DFT results

| Formula | Symmetry | Case | Method | Remark | Result |
|---|---|---|---|---|---|
| C2H4 adsorbed on the Al/Sc-terminated Al3Sc(111) surface | - | - | detailed balance with unit sticking on optB88-vdW//rev-vdW-DF2 | the same calculation in rev-vdW-DF2 missed its lab check on binding energies | desorption rate constant at 200 °C, log10(k/s⁻¹) 6.8; desorption rate constant at 300 °C, log10(k/s⁻¹) 8.5; desorption rate constant at 400 °C, log10(k/s⁻¹) 9.7 |
| (-201)-oriented freestanding β-Ga2O3 (C2/m) film 6 cation layers thick | - | 2×1 slab supercell, top and bottom each binding 2 HF per 45 Å² cell, (hkl) in the 12.2 × 3.0 × 5.8 Å setting | one-shot HSE06 on r²SCAN+rVV10 orbitals and geometries | this method missed its lab check; sensitive to the arrangement of H; the k-mesh can miss a band edge | IP (bulk VBM, average of both sides) 7.93 eV |
| pre-reactive complex in the gas-phase reaction of PtCl2(CO)2 with CH3CH(CH3)OH forming Pt(CH3CH(CH3)O)Cl(CO)2 and HCl | - | multiplicity = 1 | r²SCAN-D4//ωB97X-D3(BJ) | not checked against measurements | enthalpy relative to the separated reactants at 298 K -27.4 kJ/mol |
| SiO2 over Si3N4 | - | N vacancy (charge -3; 4.6 Å into the amorphous Si3N4 from the interface; nearest its centre are Si at 1.4 Å, Si at 1.5 Å and N at 2.4 Å) in a stack | PBEsol on HSE06 geometries | atoms' shifts narrowly missed their lab check; one small model of the interface; atoms move off their sites | change in N 1s binding energy on introducing the defect (initial-state model, single atom, lower in value of 2 kinds of site 3.2 Å from the defect centre) -2.39 eV; initial-state N 1s core-electron binding energy shift (ΔCEBE) induced by the defect on one atom lying 3.2 Å from its centre, the higher in value of 2 classes at that radius -2.03 eV; change in Si 2p binding energy on introducing the defect (initial-state model, single atom, lower in value of 2 kinds of site 3.3 Å from the defect centre) -1.79 eV; initial-state Si 2p core-electron binding energy shift (ΔCEBE) induced by the defect on one atom lying 3.3 Å from its centre, the higher in value of 2 classes at that radius -1.57 eV; defect-induced initial-state Si 2p core-level shift for one atom 3.4 Å from the defect center -1.53 eV; defect-induced initial-state Si 2p core-level shift for one atom 3.5 Å from the defect center -2.78 eV |
| ordinary Si–Si bond in the vicinity of the Si(001)/Si4O5N2 interface | - | 1.0 Å on the silicon side of interface no. 1 | TASK | one site in one model; shallow levels aren't counted | stable charge q for EV ≤ EF ≤ EC of Si 0.00 e |
| α-cristobalite SiO2(101) with single silanols (one OH per surface Si) at 4.9 per nm² | - | reaction O-H* + HfCp2Cl2 → O-Hf(C5H5)2Cl* + HCl (first ligand exchange), in-plane supercell area 1.63 nm² | r²SCAN+rVV10 | not checked against measurements | adsorption energy of the reactant before it reacts (negative values mean binding) -0.89 eV; E_rxn (separated products vs. separated reactants) -0.25 eV; reaction energy ΔE, separated reactants → separated products, at the most favorable site found -0.51 eV; reaction energy from separated reactants to adsorbed products, before desorption -0.75 eV; energy cost of desorbing the gaseous product from the surface 0.51 eV |
| GaHBr2 → GaBr2 + H (gas phase) | - | - | r²SCAN-D4//ωB97X-D3(BJ) | not checked against measurements | dissociation energy at 0 K 3.06 eV |
| a-Al2SiO5 | - | one triplet O2 molecule, bottleneck of a single cell, ring of 4 Al + 2 Si + 6 O, center 1.46 Å from nearest unperturbed host atom, min. contact O–O 2.38 Å | r²SCAN on r²SCAN+rVV10 geometries | not checked against measurements; a learned potential made the glass; the search can miss sites where the gas takes an electron or reacts | overall permeation barrier along the optimal minimum-energy path (MEP) through the glass, referenced to the isolated gas species 2.69 eV; migration energy Em (deepest site to the peak of the lowest-barrier path across the glass) 2.50 eV |
| AlMe2Cl adsorbed on bare diamond(100), with symmetric dimers (2×1) | - | molecular adsorption, coverage 0.99 nm⁻² | ωB97M-V//r²SCAN+rVV10 | the same calculation in r2SCAN+rVV10 missed its lab check; partly dissociated, with a bond stretched by over 18%; counts from the monomer, though the vapour can be largely dimers; at best metastable, as a reacted form is lower in r2SCAN+rVV10 | electronic adsorption energy ΔE_ads, exothermic negative -1.25 eV |
| In-Ga-Zn oxide (amorphous, 2:1:1 metal atomic ratio) | - | In atom (bonded to 5 O; 2.36 Å from the defect) at an O vacancy (charge +2; the missing O was bonded to 1 In, 1 Ga and 2 Zn; nearest metals Zn at 1.9 Å, In at 2.4 Å, Zn at 2.8 Å, Ga at 2.8 Å and Ga at 3.6 Å) | DFT-r2SCAN | not checked against measurements; a learned potential made the glass; includes a lasting rearrangement of the glass; without the cell's charged background, about 0.2 eV higher per unit of positive charge; with the core hole its sign may differ | initial-state contribution to the In 1s binding energy shift from the average over In atoms in the defect-free film 0.55 eV; In 1s binding energy shift in the initial-state approximation, relative to the same atom without the defect 0.25 eV |
| clean GaAs(111)A-(2×2) surface | - | reaction In(CH3)3(g) → In(CH3)2* + CH3* (dissociative adsorption; In(CH3)2 goes to the As atom and CH3 to the Ga atom) at two bonded surface atoms (bare Ga and bare As), in-plane supercell area 1.66 nm² | ωB97M-V//r²SCAN+rVV10 | not checked against measurements | adsorption energy of the reactant before it reacts (negative values mean binding) -0.85 eV; overall reaction energy, from the separated reactants to the product -1.63 eV |
| the gas-phase reaction CH3CHNH → CH3CN + H2 | - | - | ωB97M(2)//PBE0-D3(BJ) | the same calculation in ωB97M-V missed its lab check on main-group barriers | enthalpy of activation at 298 K for a single step 390.1 kJ/mol |
| Si40C44H60 model of a-SiC:H at 42 at% H | - | reaction Si-C + HF → Si-F + H-C of one molecule with one Si-C bond, at one 1.91 Å bond picked for a low product, with the attacked Si bonded to 1 H and 3 C, and the leaving C to 1 H and 3 Si at angles of 101°, 103° and 131° to the bond, at the transition state | r²SCAN+rVV10 | the glass is a bond-switching model | net Bader charge of the silicon atom under attack 2.67 e; Bader effective charge of the departing C atom -1.85 e; Bader effective charge of the F atom originating from the molecule -0.80 e; Bader charge on the transferred H atom 0.52 e |
| Ru(PF3)5/NH3 process for Ru, Ru(PF3)5(g) + 10 NH3(g) → Ru(s) + 5 N2(g) + 5 PH3(g) + 15 HF(g) | - | - | rev-vdW-DF2 | this method missed its lab check, putting depositions too far uphill | reaction energy from total electronic energies 17.73 eV; reaction Gibbs energy at 200 °C with all gaseous species at partial pressures of 1 bar 5.78 eV; reaction Gibbs energy at 300 °C with all gaseous species at partial pressures of 1 bar 3.73 eV; reaction Gibbs energy at 400 °C with all gaseous species at partial pressures of 1 bar 1.67 eV |
| NiSi | Pnma | unsupported 0.67-nm-thick nanosheet with (010) faces, made, 4 ML thick | PBEsol on rescaled r²SCAN geometries | not checked against measurements | excess energy with respect to bulk at 0 K 0.474 eV atom⁻¹; effective surface energy γ_eff at 0 K (excess energy per nominal area) 2.14 J/m² |
| an extra Mg atom in amorphous Si3N4 | - | mean over cells' lowest sites | DFT-r2SCAN | not checked against measurements; a learned potential made the glass; the guest binds to a flaw of the glass in some cells; a charge between them is left out, as it didn't stay on the guest | trap level Et − Ev (2+/0) 1.30 eV |
| gas-phase dissociative ionization e⁻ + SnCl2(NEt2) → SnCl(NEt2) + Cl⁺ + 2 e⁻ | - | - | r²SCAN-D4//ωB97X-D3(BJ) | not checked against measurements | 0 K thermochemical threshold energy 15.50 eV |
| gas-phase DEA reaction SiF3O + e⁻ → SiOF2 + F⁻ | - | - | B2GP-PLYP-D3(BJ)//ωB97X-D3(BJ) | not checked against measurements | 0 K thermochemical threshold energy 0.78 eV |
| PtAl2 | Fm-3m | CaF2-type, under pure shear stress on (001) along [100] | DFT-PBEsol | - | shear component of the Cauchy stress at an imposed shear strain of 1.4% 0.68 GPa; shear component of the Cauchy stress at an imposed shear strain of 3.5% 1.62 GPa; shear component of the Cauchy stress at an imposed shear strain of 7% 2.61 GPa; shear component of the Cauchy stress at an imposed shear strain of 8.8% 3.02 GPa |
| monoclinic ZrO2 | P21/c | interstitial Ti | DFT-HSE06 | a lower state may be missing; less sure for a partly filled d or f shell; a charge may not be stable; the host's gap may be too narrow; this method missed its lab check | trap level Et − Ev (1+/0) 4.67 eV; trap depth Ec − Et (1+/0) 0.60 eV; trap level Et − Ev (0/1-) 4.75 eV; trap depth Ec − Et (0/1-) 0.51 eV; trap level Et − Ev (1-/2-) 5.14 eV; trap depth Ec − Et (1-/2-) 0.12 eV |
| gas-phase reaction Rh(thd)(CO)2 + H2 → RhH(CO)2 + Hthd | - | thd: 2,2,6,6-tetramethyl-3,5-heptanedionato | ωB97M(2)//PBE0-D3(BJ) | not checked against measurements | reaction enthalpy at 298 K 165.5 kJ/mol |
| HfAl | Cmcm | interstitial carbon | DFT-r2SCAN | - | relaxation volume in a 192-site supercell 3.4 Å^3; d_min(defect–Al) 2.08 Å |
| removal of one neutral iodine atom from OsI2⁺ in vacuum to leave OsI⁺ | - | - | ωB97M-V//ωB97X-D3(BJ) | not checked against measurements; includes a large, rough spin-orbit shift | fragmentation energy at 0 K 2.25 eV |
| free-standing Hf0.5Zr0.5O2 slab (parent phase: polar orthorhombic Pca21, orientation: (001), cation layers: 6) | - | [001] polar axis, layer-by-layer Hf/Zr ordering, H2O adsorption on both faces (2 per face per 26 Å²), faces assigned by as-cut polarity | HSE06 on r²SCAN+rVV10 geometries | not checked against measurements; the film left that phase as it relaxed, and what it became depends on the search | surface excess energy per unit area relative to the parent crystal and gaseous H2O at 0 K, averaged over both sides -0.128 J/m²; E − E_ref (ref.: bulk monoclinic P21/c with isolated H2O at 0 K) 32.0 meV per cation |